| formula | space group | case | method | remark | result | measured |
|---|---|---|---|---|---|---|
| MgZn7O8 | P3m1 | P substituting for O (site 7 of 8), 1 in 24 | GGA-PBE | - | net magnetic moment of the simulation cell (spin only) 0.998 Bohr magnetons; largest local magnetic moment (spin contribution) 0.257 Bohr magnetons | - |
| MgV₂O₆ (magnesium metavanadate) | #12 | (110) facet, 13.0 Å film | GGA-PBEsol | - | electron affinity 5.28 eV | - |
| Ge (germanium) | - | - | DFT-LDA | - | VRH shear modulus G 55.24 GPa; Young's modulus E in the Hill approximation 132.3 GPa; second-order elastic constant C11 128.3 GPa; second-order elastic constant C12 45.35 GPa; second-order elastic constant C44 66.95 GPa; νH 0.198 | shear modulus = 54.8 GPa, Young's modulus = 131.7 GPa (298 K), C11 = 124 GPa (diamond, 298 K, ultrasound), C12 = 48.3 GPa (single crystal, 298 K), C44 = 66.7 GPa (300 K), Poisson's ratio = 0.278 (diamond cubic, 125 to 375 K) |
| ordered Al₀.₅In₀.₅B₂N₃ | #8 | - | PET-MAD-S 1.6 (machine-learned potential) | - | bulk modulus B0 148 GPa | - |
| Sc₂CuAg | #225 | - | GGA-PBE | - | density 5.766 g/cc; average distance from each atom to its closest neighbor 2.902 Å; cell parameter a 6.702 Å; average nearest-neighbor distance around Ag (CN = 8) 2.902 Å; average nearest-neighbor distance around Cu (CN = 8) 2.902 Å | - |
| MnFePtNi₅ | #25 | Au_Pt (next to 4 Mn, 6 Ni and 2 Pt), 1 in 4 | r²SCAN | - | DOS within ~0.4 eV of EF 0.505 states/eV per atom; electron spin polarization in an energy window around EF -40.98 %; net magnetic moment of the simulation cell (spin only) 43.02 Bohr magnetons; largest local magnetic moment (spin contribution) 3.689 Bohr magnetons | - |
| Sn3Ge4Si3 | Cm | - | GFN1-xTB (tight binding) | - | mean atomic volume 26.0 Å³ per atom | - |
| GeSSe | #156 | Ta_Ge, 1 in 9 | MS2 | doubtful: it includes the strain energy of another functional's geometry | ΔE_sub -2.05 eV | - |
| karrooite (MgTi2O5) | Cmcm | (001) surface, 5.1 Å film | GGA-PBEsol | - | electron affinity 3.47 eV | - |
| α-stannous oxide | #129 | - | GGA-PBEsol | - | DOS within ~0.4 eV of EF 0.048 states/eV per atom | - |
| ordered Ta₀.₅Nb₀.₅C | #12 | - | r²SCAN | - | DOS within ~0.4 eV of EF 0.313 states/eV per atom | - |
| RuCo | #156 | Fe_Co (site 1 of 4), 25% Fe | GGA-PBE | doubtful | DOS within ~0.4 eV of EF 1.182 states/eV per atom; electron spin polarization in an energy window around EF -7.64 %; net magnetic moment of the simulation cell (spin only) 3.171 Bohr magnetons; largest local magnetic moment (spin contribution) 1.447 Bohr magnetons | - |
| ordered GaSb₀.₅P₀.₅ | #115 | - | PET-MAD-S 1.6 (machine-learned potential) | - | VRH shear modulus G 37.53 GPa; Young's modulus E in the Hill approximation 93.40 GPa; formation energy referenced to the F4̄3m phases of GaP and GaSb 78.22 meV/atom; νH 0.244; isotropic aggregate VP 4.716 km/s; aggregate shear-wave velocity VS 2.744 km/s | - |
| Fe₂O₃ (iron sesquioxide) | #167 | - | GGA-PBE | doubtful: it includes the strain energy of another functional's geometry | formation energy -1.20 eV per atom | formation enthalpy = -824.4 kJ/mol (hematite, 298 K) |
| α-lead(IV) oxide (100) surface | - | 10.1 Å film | GGA-PBEsol | - | average distance from each atom to its closest neighbor 2.119 Å; slab thickness d between the centres of the outermost atoms 9.829 Å; shortest interatomic contact 2.078 Å | - |
| La3LuO6 | P3m1 | - | GGA-PBE | - | mean atomic volume 15.6 Å³ per atom | - |
| PtCrSb₂ | - | (101̄0)-cut slab, about 7 Å thick | AM05 | - | work function Φ 4.63 eV | - |
| Sn₃Si₂GeO₁₂ | #3 | - | r²SCAN | - | density 3.956 g/cc; average distance from each atom to its closest neighbor 1.725 Å; cell parameter a 5.103 Å; cell parameter along the b axis 5.688 Å; lattice parameter c 9.814 Å; angle β between the conventional lattice vectors a and c 93.95 deg | - |
| HfPtSSe₃ | #6 | 2D sheet, 1 layer | PBE+D3(BJ) | - | cleaving energy 0.50 J m-2 | - |
| epsilon-molybdic oxide | - | 2D sheet, 2 layers | vdW-DF-C09 | - | CBM effective mass 0.66 m_0 | - |
| MgGeO₃ (magnesium metagermanate) | #8 | - | GGA-PBEsol | - | cell parameter a 12.45 Å; cell parameter along the b axis 2.982 Å; lattice parameter c 6.044 Å; density 4.423 g/cc; average distance from each atom to its closest neighbor 1.839 Å; angle β between the conventional lattice vectors a and c 104.1 deg | MgGeO3 (ilmenite, R-3): density = 4.97 g/cm³ |
| ordered Ga₀.₂Al₀.₈P₀.₆As₀.₄ | #8 | - | DFT-LDA | - | theoretical width of the largest electronic gap close to EF 1.333 eV; theoretical gap between the highest occupied and lowest unoccupied levels 1.333 eV | - |
| Ag₅AuInSn | #24 | - | GGA-PBEsol | - | mean atomic volume 18.0 Å³ per atom | - |
| TiPtSe₄ | #164 | neutral V_Ti, 36-atom cell | GFN1-xTB (tight binding) | - | DOS within ~0.4 eV of EF 0.806 states/eV per atom | - |